Calculated properties

crystal	system	theory	remark	result
asymmetric 61.9° grain boundary (1 -5 5)/(-7 -1 1) (Σ17) in L12 Ni3Si	-	LAK + Landauer transport	the same calculation in r2SCAN missed its lab check on pure metals' clean boundaries; a form of nearly equal energy has another resistance	resistance-area product 10.2 fΩ m²; R̄ (incident from (1 -5 5) grain) 78.3 %; R̄ (incident from (-7 -1 1) grain) 76.6 %; Landauer conductance divided by cross-sectional area 0.07585 ×10¹⁵ S/m²
Σ11 (554)/(-1-18)[1-10] asymmetric tilt grain boundary in bcc Ta	-	r2SCAN + Landauer transport	this method missed its lab check	resistance-area product 0.792 fΩ m²; R̄ (incident from (554) grain) 57.5 %; R̄ (incident from (-1-18) grain) 58.5 %; Landauer conductance divided by cross-sectional area 0.7319 ×10¹⁵ S/m²
Ni_Al at the 35.4° Σ27 (1 -4 1)/(-11 -4 5) asymmetric GB in NiAl (CsCl structure)	energetically preferred among the arrangements tried, N_antisite/A = 3.83 nm⁻²	r2SCAN + Landauer transport	this method missed its lab check on pure metals' clean boundaries	resistance-area product 0.839 fΩ m²; R̄ (incident from (1 -4 1) grain) 45.4 %; R̄ (incident from (-11 -4 5) grain) 46.7 %; Landauer conductance divided by cross-sectional area 0.5484 ×10¹⁵ S/m²
the Σ5 (210)[001] symmetric tilt grain boundary in rock-salt TaC	-	PBEsol+SOC + Landauer transport	the same calculation in r2SCAN missed its lab check on pure metals' clean boundaries	resistance-area product 2.29 fΩ m²; average electron reflection coefficient 70.4 %; Landauer conductance divided by cross-sectional area 0.3072 ×10¹⁵ S/m²
the fcc Cu(111) / 1 atomic plane of hcp Ru(0001) / fcc Cu(111) junction	listed from the bottom up, coherent, strained by up to 6.5%, close-packed rows parallel, the two leads aligned	r2SCAN + Landauer transport	this method missed its lab check on sharp joins of pure metals; an idealized interface; it has moments that may be an artifact	resistance-area product 0.347 fΩ m²; average electron reflection coefficient 27.9 %; Landauer conductance divided by cross-sectional area 0.8058 ×10¹⁵ S/m²
Σ53 (6-41)[11-2] symmetric tilt grain boundary in fcc Rh	-	PBEsol + Landauer transport	the same calculation in r2SCAN missed its lab check	resistance-area product 0.351 fΩ m²; average electron reflection coefficient 44.9 %; Landauer conductance divided by cross-sectional area 1.278 ×10¹⁵ S/m²
Σ27 (552)[1-10] symmetric tilt grain boundary in bcc W	-	PBEsol+SOC + Landauer transport	the same calculation in r2SCAN missed its lab check	resistance-area product 1.79 fΩ m²; average electron reflection coefficient 58.1 %; Landauer conductance divided by cross-sectional area 0.3242 ×10¹⁵ S/m²
(13 -9 -4 1)/(-12 5 7 9) asymmetric grain boundary (72°) in hcp Ru	-	r2SCAN + Landauer transport	this method missed its lab check	resistance-area product 0.780 fΩ m²; R̄ (incident from (13 -9 -4 1) grain) 52.2 %; R̄ (incident from (-12 5 7 9) grain) 57.1 %; Landauer conductance divided by cross-sectional area 0.7006 ×10¹⁵ S/m²
the bcc W(110) / Pd3Si-terminated Fe2P-type Pd2Si(0001) junction	listed from the bottom up, matched at 21:4 surface cells, strained by up to 1.9%, each crystal's close-packed rows turned from the last one's by 14°	r2SCAN + Landauer transport	this method missed its lab check on sharp joins of pure metals; an idealized interface; may not be converged	resistance-area product 3.22 fΩ m²; electron reflection coefficient R (mean), bottom W side incidence 74.9 %; mean electron reflection probability for incidence from the upper Pd2Si 57.4 %; Landauer conductance divided by cross-sectional area 0.2052 ×10¹⁵ S/m²
(113)[1-10] symmetric tilt GB in C11b-structure MoSi2	-	LAK + Landauer transport	the same calculation in r2SCAN missed its lab check on pure metals' clean boundaries; sensitive to the cell, as the crystal has few channels; may not be converged	resistance-area product 22.7 fΩ m²; average electron reflection coefficient 73.0 %; Landauer conductance divided by cross-sectional area 0.03217 ×10¹⁵ S/m²
asymmetric 46.8° grain boundary (1 -12 8)/(14 -3 2) (Σ19) in fluorite CoSi2	-	r2SCAN + Landauer transport	this method missed its lab check on pure metals' clean boundaries; a lower structure may exist; may depend on the cell's size; may not be converged	resistance-area product 1.91 fΩ m²; R̄ (incident from (1 -12 8) grain) 60.4 %; R̄ (incident from (14 -3 2) grain) 60.2 %; Landauer conductance divided by cross-sectional area 0.3162 ×10¹⁵ S/m²
the fcc Rh(111) / 4 atomic planes of rock-salt TaN(001) / fcc Rh(111) junction	listed from the bottom up, matched at 15:10:15 surface cells, strained by up to 2.2%, each crystal's close-packed rows turned from the last one's by 4° then 4°, the two leads twinned	LAK + Landauer transport	the same calculation in r2SCAN missed its lab check on sharp joins of pure metals; an idealized interface	resistance-area product 5.53 fΩ m²; average electron reflection coefficient 92.5 %; Landauer conductance divided by cross-sectional area 0.1674 ×10¹⁵ S/m²
interface between two C11b WSi2(110) slabs with an interlayer of 7.1 N atoms per nm²	bottom layer named first, in-plane close-packed directions parallel	r2SCAN + Landauer transport	this method missed its lab check on sharp joins of pure metals; an idealized interface; sensitive to the cell, as the crystal has few channels; a lower structure may exist	resistance-area product 13.0 fΩ m²; average electron reflection coefficient 63.1 %; Landauer conductance divided by cross-sectional area 0.04863 ×10¹⁵ S/m²
the hcp Ru(0001) / fcc Rh(111) junction	the lowest in energy of 3 small samples, listed from the bottom up, strained by up to 0.3%, close-packed rows parallel, with about 25% of the atoms exchanged at random between the two interfacial planes	PBEsol + Landauer transport	the same calculation in r2SCAN missed its lab check on sharp joins of pure metals; the mixing is imposed, and needn't be stable	resistance-area product 0.306 fΩ m²; electron reflection coefficient R (mean), bottom Ru side incidence 28.8 %; mean electron reflection probability for incidence from the upper Rh 44.9 %; Landauer conductance divided by cross-sectional area 1.203 ×10¹⁵ S/m²
L1_2 Al3Sc(111) homojunction at an interfacial O coverage of 15 atoms nm⁻²	sequence given from the bottom, parallel close-packed rows, twinned leads	PBEsol + Landauer transport	the same calculation in r2SCAN missed its lab check on sharp joins of pure metals; an idealized interface; a lower structure may exist	resistance-area product 45.6 fΩ m²; average electron reflection coefficient 96.1 %; Landauer conductance divided by cross-sectional area 0.02110 ×10¹⁵ S/m²
Σ25 (710)[001] symmetric tilt grain boundary in fcc Ir	-	r2SCAN + Landauer transport	this method missed its lab check; may not be converged	resistance-area product 0.433 fΩ m²; average electron reflection coefficient 46.8 %; Landauer conductance divided by cross-sectional area 1.082 ×10¹⁵ S/m²